Simulation summary

With PBEsol, we obtain for RuNbP (F-43m, #216) a volume of 16 Å³ per atom.